compound; system; theory; isotropic ¹³C hyperfine coupling a [MHz]; axial ¹³C hyperfine coupling b (A∥ = a + 2b) [MHz]; net spin on the atom (in its Voronoi cell) [electrons]; net s spin on the atom (in its PAW sphere) [electrons]; net p spin on the atom (in its PAW sphere) [electrons]
cubic diamond (C); O_C–O_C pair, charge +1, spin 1/2, about Cs symmetry, nucleus: C with 4 C at 1.54 to 1.55 Å, 2.51 Å from the atom with the most spin, mean of 2 alike; DFT-HSE06; 13.7; 1.41; 0.010; 0.002; 0.006
4H-SiC; P_C–F_C pair, 4H polytype, charge +1, spin 1/2, on the quasi-cubic site of C and the quasi-cubic site of C, about C1 symmetry, nucleus: C with 4 Si at 1.88 to 1.89 Å, 4.95 Å from the atom with the most spin; DFT-HSE06; 27.8; 3.95; 0.036; 0.004; 0.021